{"compound": "AuSnIn2", "space_group": "Pm", "system": "on the lattice of AuAgIn2", "method": "HSEsol", "calculated band gap [eV]": 0.00}